DFT results

compound	system	method	remark	result
elementary step CH2C(CH2)N* → CH2CN* + CH2* on HfN(100) with mixed Hf/N termination	-	harmonic transition-state theory on RPBE//rev-vdW-DF2	-	log₁₀ of the forward rate constant k_f (s⁻¹) at 200 °C 0.0; log₁₀ of the forward rate constant k_f (s⁻¹) at 300 °C 2.4; log₁₀ of the forward rate constant k_f (s⁻¹) at 400 °C 4.1; log10 of the reverse rate constant in s⁻¹ at 300 °C, per site at unit coverages 3.9
the reaction Mo(CO)6* → Mo(CO)5* + CO* on Mo(321) precovered with 10.8 H per nm²	1.67 nm² cell	harmonic transition-state theory on rev-vdW-DF2	this method missed its lab check on clean surfaces' barriers; it may split as it lands; the saddle has no imaginary mode on a rigid slab; may be too fast, as any rise to the separated fragments isn't counted	log₁₀ of the forward rate constant k_f (s⁻¹) at 200 °C 11.8; log₁₀ of the forward rate constant k_f (s⁻¹) at 300 °C 11.9; log₁₀ of the forward rate constant k_f (s⁻¹) at 400 °C 12.0
CHNH(ads) → HCN(ads) + H(ads) on Al-terminated Ni2Al3(10-11)	-	harmonic transition-state theory on optB88-vdW//rev-vdW-DF2	the same calculation in rev-vdW-DF2 missed its lab check on barriers	log₁₀ of the forward rate constant k_f (s⁻¹) at 200 °C -4.3; log₁₀ of the forward rate constant k_f (s⁻¹) at 300 °C -1.2; log₁₀ of the forward rate constant k_f (s⁻¹) at 400 °C 1.0; log10 of the reverse rate constant in s⁻¹ at 300 °C, per site at unit coverages -1.9
reaction Mo(N(CH3)2)4* + H* → Mo(N(CH3)2)3* + HN(CH3)2* on Mo/Si-terminated tetragonal MoSi2(110)	-	harmonic transition-state theory on r2SCAN+rVV10//rev-vdW-DF2	the same calculation in rev-vdW-DF2 missed its lab check on barriers; the saddle is only one stage's, and another may be higher; DFT didn't follow the whole path	common logarithm of the rate constant of the forward reaction in s⁻¹ per site, at 200 °C and unit coverages -0.8; common logarithm of the rate constant of the forward reaction in s⁻¹ per site, at 300 °C and unit coverages 1.6; common logarithm of the rate constant of the forward reaction in s⁻¹ per site, at 400 °C and unit coverages 3.3; log10 of the reverse rate constant in s⁻¹ at 300 °C, per site at unit coverages -6.1
decomposition of surface-bound SiHOC(CH3)(CHC(CH3)(O)) to adsorbed acetylacetonate and adsorbed SiH on ruthenium (10-11)	acac: acetylacetonate	harmonic transition-state theory on rev-vdW-DF2	this method missed its lab check on barriers	log₁₀ of the forward rate constant k_f (s⁻¹) at 200 °C 7.7; log₁₀ of the forward rate constant k_f (s⁻¹) at 300 °C 8.6; log₁₀ of the forward rate constant k_f (s⁻¹) at 400 °C 9.1
surface reaction CH3CHCH2_ads → CH3CHCH_ads + H_ads on single-crystal Rh(100)	-	harmonic transition-state theory on rev-vdW-DF2	this method missed its lab check on barriers	log₁₀ of the forward rate constant k_f (s⁻¹) at 200 °C 10.5; log₁₀ of the forward rate constant k_f (s⁻¹) at 300 °C 10.9; log₁₀ of the forward rate constant k_f (s⁻¹) at 400 °C 11.2; log10 of the reverse rate constant in s⁻¹ at 300 °C, per site at unit coverages 8.2; reactive sticking coefficient at 300 °C (log10) 0.0
bond cleavage in N(CH3)2* yielding CH3NCH2* and H* on the Co/Si-terminated (100) facet of CoSi decorated with Si adatoms at 12.8 nm⁻²	1.17 nm² surface supercell	harmonic transition-state theory on optB88-vdW//rev-vdW-DF2	the same calculation in rev-vdW-DF2 missed its lab check on clean surfaces' barriers; the barrier may be too high, as the path starts above the reactants' lowest state; the surface itself rearranges	log₁₀ of the forward rate constant k_f (s⁻¹) at 200 °C -1.2; log₁₀ of the forward rate constant k_f (s⁻¹) at 300 °C 1.3; log₁₀ of the forward rate constant k_f (s⁻¹) at 400 °C 3.2
Si3H8* → SiH3SiH2* + SiH3* on Si-terminated CoSi2(111) with 6.3 CH2CHCH2 nm⁻² preadsorbed	1.12 nm² surface supercell	harmonic transition-state theory on r2SCAN+rVV10//rev-vdW-DF2	the same calculation in rev-vdW-DF2 missed its lab check on clean surfaces' barriers; the surface itself rearranges; the search may have missed a lower arrangement of the layer; no saddle, and the path may rise further	log₁₀ of the forward rate constant k_f (s⁻¹) at 200 °C -16.3; log₁₀ of the forward rate constant k_f (s⁻¹) at 300 °C -10.9; log₁₀ of the forward rate constant k_f (s⁻¹) at 400 °C -7.2; log10 of the reactive sticking coefficient at 300 °C, neglecting site blocking by the layer -23.6
loss of a C atom from CCH2CHCCCHCHC* to the Ir(100) surface, leaving CH2CHCCCHCHC* + C*	-	harmonic transition-state theory on r2SCAN+rVV10//rev-vdW-DF2	the same calculation in rev-vdW-DF2 missed its lab check on barriers	log₁₀ of the forward rate constant k_f (s⁻¹) at 200 °C -4.7; log₁₀ of the forward rate constant k_f (s⁻¹) at 300 °C -1.6; log₁₀ of the forward rate constant k_f (s⁻¹) at 400 °C 0.6; log10 of the reverse rate constant in s⁻¹ at 300 °C, per site at unit coverages -6.2
the reaction AlH(CH3)2* → Al(CH3)2* + H* on Al/Ni-terminated NiAl(110) precovered with 3.2 PF3 per nm²	0.94 nm² cell	harmonic transition-state theory on rev-vdW-DF2	this method missed its lab check on clean surfaces' barriers	log₁₀ of the forward rate constant k_f (s⁻¹) at 200 °C 12.9; log₁₀ of the forward rate constant k_f (s⁻¹) at 300 °C 13.0; log₁₀ of the forward rate constant k_f (s⁻¹) at 400 °C 13.1; log10 of the reverse rate constant in s⁻¹ at 300 °C, per site at unit coverages 11.6; log10 of the reactive sticking coefficient at 300 °C, neglecting site blocking by the layer 0.0
the reaction Zr(CH3O)(MeCp)(CH3)* → Zr(MeCp)(CH3)* + CH3O* on Al-terminated D023-ZrAl3(110)	-	harmonic transition-state theory on r2SCAN+rVV10//rev-vdW-DF2	the same calculation in rev-vdW-DF2 missed its lab check on barriers	log₁₀ of the forward rate constant k_f (s⁻¹) at 200 °C 4.0; log₁₀ of the forward rate constant k_f (s⁻¹) at 300 °C 5.6; log₁₀ of the forward rate constant k_f (s⁻¹) at 400 °C 6.7; log10 of the reverse rate constant in s⁻¹ at 300 °C, per site at unit coverages 2.8
the reaction Ti(C6H6)* → Ti(cyclo[CCHCHCHCHCH])* + H* on Si/Ti-terminated C54-TiSi2(131) (axes a < b < c)	-	harmonic transition-state theory on RPBE//rev-vdW-DF2	-	log₁₀ of the forward rate constant k_f (s⁻¹) at 200 °C 2.8; log₁₀ of the forward rate constant k_f (s⁻¹) at 300 °C 4.6; log₁₀ of the forward rate constant k_f (s⁻¹) at 400 °C 5.8; log10 of the reverse rate constant in s⁻¹ at 300 °C, per site at unit coverages 9.7
the reaction SiH2Cl2* → SiH2Cl* + Cl* on Si-terminated Mo3Si(110) precovered with 5.9 I per nm²	1.35 nm² cell	harmonic transition-state theory on rev-vdW-DF2	this method missed its lab check on clean surfaces' barriers; an adsorbed state may be short-lived; the saddle has no imaginary mode on a rigid slab; the layer rearranges into a higher form than its reference, and a lower one may exist; DFT didn't follow the whole path	log₁₀ of the forward rate constant k_f (s⁻¹) at 200 °C -8.5; log₁₀ of the forward rate constant k_f (s⁻¹) at 300 °C -5.1; log₁₀ of the forward rate constant k_f (s⁻¹) at 400 °C -2.7
reaction Al(Me-amd)Cl2* → Al(Me-amd)Cl* + Cl* on Al/Cu-terminated η2-CuAl(001) (axes b < c < a)	Me-amd: N,N'-dimethylacetamidinate	harmonic transition-state theory on RPBE//rev-vdW-DF2	-	log₁₀ of the forward rate constant k_f (s⁻¹) at 200 °C 7.5; log₁₀ of the forward rate constant k_f (s⁻¹) at 300 °C 8.3; log₁₀ of the forward rate constant k_f (s⁻¹) at 400 °C 8.9; log10 of the reverse rate constant in s⁻¹ at 300 °C, per site at unit coverages 5.8; reactive sticking coefficient at 300 °C (log10) -7.1
decomposition step of surface-bound cyclic CH2CH2CH2CH2CH2CH to cyclic CH2CH2CH2CH2CHCH plus adsorbed H on Al/Ru-terminated RuAl(110)	-	harmonic transition-state theory on RPBE//rev-vdW-DF2	-	log₁₀ of the forward rate constant k_f (s⁻¹) at 200 °C 12.9; log₁₀ of the forward rate constant k_f (s⁻¹) at 300 °C 12.9; log₁₀ of the forward rate constant k_f (s⁻¹) at 400 °C 13.0; log10 of the reverse rate constant in s⁻¹ at 300 °C, per site at unit coverages 7.0
reaction ScBr* + H* → Sc* + HBr* on Sc/Si-terminated ScSi(010) (axes c < a < b)	-	harmonic transition-state theory on rev-vdW-DF2	this method missed its lab check on barriers; the path's real top is probably higher; a lower minimum lies just before the saddle; only an estimate, as no saddle converged	common logarithm of the rate constant of the forward reaction in s⁻¹ per site, at 200 °C and unit coverages -19.0; common logarithm of the rate constant of the forward reaction in s⁻¹ per site, at 300 °C and unit coverages -13.2; common logarithm of the rate constant of the forward reaction in s⁻¹ per site, at 400 °C and unit coverages -9.1